First-principles data

Formula & Space group & Method & Remark & E$_{form}$ [eV/atom] \\
\hline
InPtZr & F$\bar{4}$3m, no. 216 & MS2 & - & -0.75 \\
Fe$_{2}$Sr$_{2}$OS$_{2}$Br$_{2}$ & I4/mmm, no. 139 & r²SCAN+rVV10 & - & -1.57 \\
ordered Mg$_{0.5}$Zn$_{0.5}$Se & R3m, no. 160 & DFT-r2SCAN & - & -1.14 \\
scheelite-type VYO$_{4}$ & I4$_{1}$/a, no. 88 & DFT-r2SCAN & - & -3.31 \\
In$_{2}$Ba$_{2}$O$_{5}$ & P4/mmm, no. 123 & SevenNet-l3i5 (machine-learned potential) & - & -2.00 \\
Ag3AuAl4 & P4/mmm & PET-OMat-S (machine-learned potential) & - & -0.07 \\
Nb$_{4}$Ti & R$\bar{3}$m, no. 166 & PET-OMAD-S (machine-learned potential) & - & 0.02 \\
Zr5Li & P4/mmm & DFT-HSE06 & - & 0.13 \\
Al$_{2}$CuRhTi$_{2}$ & P$\bar{6}$m2, no. 187 & DFT-HSE06 & - & -0.59 \\
Zn$_{2}$RhSc & I4/mmm, no. 139 & WC & doubtful: it includes the strain energy of another functional's geometry & -0.59 \\
Rh$_{7}$Ir & Fm$\bar{3}$m, no. 225 & DFT-PBEsol & - & -0.01 \\
InLaOSe$_{2}$ & Aem2, no. 39 & DFT-PBEsol & - & -1.82 \\
Rh2PdAl & I4/mmm & DFT-PBEsol & - & -0.43 \\
ordered BeHg$_{0.5}$Zn$_{0.5}$S$_{2}$ & P3m1, no. 156 & DFT-PBEsol & - & -0.71 \\
MoNb$_{2}$S$_{5}$Se & Cm, no. 8 & DFT-r2SCAN & doubtful: it includes the strain energy of another functional's geometry & -1.11 \\
SiGe & Pmma & PET-OMAD-S (machine-learned potential) & - & 0.01 \\
AlIn$_{3}$N$_{3}$Sb & Cm, no. 8 & DFT-HSE06 & - & 0.02 \\
post-perovskite PtCaO$_{3}$ & - & DFT-HSE06 & - & -1.62 \\
ordered Ta$_{5}$Si$_{0.5}$Ge$_{0.5}$ & C2/m, no. 12 & DFT (LDA) & doubtful: it includes the strain energy of another functional's geometry & -0.12 \\
Zn$_{2}$Ag & P$\bar{3}$m1, no. 164 & DFT-r2SCAN & - & 0.00 \\
WMgN$_{2}$ & P6$_{3}$mc, no. 186 & r²SCAN+SOC & - & -0.71 \\
AuCrZr$_{2}$ & Fm$\bar{3}$m, no. 225 & PET-OMat-S (machine-learned potential) & - & -0.10 \\
Zr$_{4}$O$_{2}$SbS & P$\bar{6}$m2, no. 187 & DFT-HSE06 & - & -1.68 \\
AlIn$_{6}$As$_{7}$ & R3m, no. 160 & DFT-PBEsol & - & -0.22 \\